Computed values

r2SCAN meta-GGA predicts that O at the Σ9 (221)[1-10] symmetric tilt grain boundary in fcc Rh (interstitial, 2.31 solute atoms per nm²) has a min. O-Rh interatomic distance, d_min of 2.03 Å, a Q_Bader of solute O of -0.88 e and a normal expansion relative to the clean grain boundary of 0.12 Å.
r²SCAN-D4//ωB97X-D3(BJ) gives the gas-phase dissociative electron attachment e⁻ + Ta(NtBu)H → TaH⁻ + NtBu (remark: not checked against measurements; a ground state's spin is unsure; lacks the spin-orbit correction) a thermochemical onset at 0 K of 5.33 eV.
BEEF-vdW on rescaled rev-vdW-DF2 geometries gives Si-terminated hexagonal MoSi₂(101̄1) with one Mo atom 2.4 Å below the surface replaced by W (remark: the same calculation in rev-vdW-DF2 missed its lab check on pure metals) a substitution energy of W for Mo relative to bulk W and bulk Mo of 0.53 eV and an E_seg (vs. equivalent site 4.6 Å deep, negative when this site is preferred) of 0.03 eV.
PBEsol on r²SCAN+rVV10 geometries predicts that an antipolar Pbca HfO₂ (001) slab in vacuum (6 cation layers) (indexed with a = 10.0 Å, b = 5.2 Å, c = 5.0 Å, coverage of 5 H₂O per 52 Å² on each surface) (remark: not checked against measurements) has an energy above the monoclinic bulk (space group P21/c), with H₂O referenced to the free molecule at 0 K of -45.8 meV per cation and a total energy of the corresponding bulk phase relative to the bulk m-phase (P21/c) of 42.3 meV per cation.
B2GP-PLYP-D3(BJ)//ωB97X-D3(BJ) gives the Ir⁺ + NO + 2e⁻ product channel in the electron ionization of gas-phase Ir(NO) (remark: not checked against measurements; includes a large, rough spin-orbit shift; a ground state's spin is unsure) a thermochemical onset at 0 K of 12.21 eV.
r²SCAN+rVV10 gives a t-Hf₀.₅Zr₀.₅O₂ (110) slab in vacuum (P42/nmc, 8 cation layers) (indexed on a 3.6 × 3.6 × 5.2 Å cell, Hf and Zr in alternate planes, in-plane lattice relaxed, with areas as cut, bare) (remark: not checked against measurements) a layer-resolved ECoN averaged over both slab faces, cation layer 1 from the surface of 4.8, a layer-resolved ECoN averaged over both slab faces, cation layer 2 from the surface of 6.3, a layer-resolved ECoN averaged over both slab faces, cation layer 3 from the surface of 6.9 and a layer-resolved ECoN averaged over both slab faces, cation layer 4 from the surface of 7.0.
ωB97M-V/C-PCM//B3LYP-D4 gives the aqueous cleavage of the Ge-N bond of Ge(OH)3-NHGeH3 (a cluster model of germanium oxynitride) by HF2⁻ (3 added explicit waters, c(etchant) = 1 mol/L, along the associative path) (remark: this method missed its lab check) a Gibbs free energy barrier at 25 °C (largest rise from the reactants or any preceding minimum) of 34.7 kJ/mol and a log10 of the pseudo-first-order Eyring rate constant per bond in s⁻¹ at 25 °C and 1 mol/L etchant of 6.7.
CCSD(T)//ωB97X-D3(BJ) predicts that the RuF₂⁻ + NH₂ channel of dissociative attachment to RuF₂(NH₂) in the gas phase (remark: not checked against measurements; a ground state's spin is unsure) has a thermochemical onset at 0 K of 0.05 eV.